Task: estimate the ωB97M-V//ωB97X-D3(BJ) result for gaseous CrO3 (name: chromium trioxide).
Answer: proportion of Cr 3d character in the extra electron's orbital in the optimised anion structure 66 %, proportion of O 2p character in the extra electron's orbital in the optimised anion structure 20 %, proportion of Cr 4s character in the extra electron's orbital in the optimised anion structure 11 % and √⟨r²⟩ of the excess-electron orbital at the anion's equilibrium structure 1.2 Å

Q: What does ωB97M-V//ωB97X-D3(BJ) give for gaseous CrO2(OH)2 (name: dihydroxodioxochromium)?
A: The proportion of Cr 3d character in the extra electron's orbital in the optimised anion structure is 65 %, the proportion of O 2p character in the extra electron's orbital in the optimised anion structure is 26 %, the contribution from outside the free atoms' occupied shells to the extra electron's orbital in the optimised anion is 5 % and the √⟨r²⟩ of the excess-electron orbital at the anion's equilibrium structure is 1.2 Å.